DFT results

According to r2SCAN, Zn₃STe₂ in P3m1 (+0.5% uniaxial strain along [1-100]) has a hole effective mass (harmonic mean over directions) of 0.328 m0.

According to PBEsol, InAl₃SbAs₃ in P3m1 (-2% biaxial strain in the (0001) plane) has a hole effective mass (harmonic mean over directions) of 0.203 m0, an energy difference ΔE with respect to the unstrained lattice of 8.975 meV per atom and an average in-plane stress (tensile positive) of -2.857 GPa.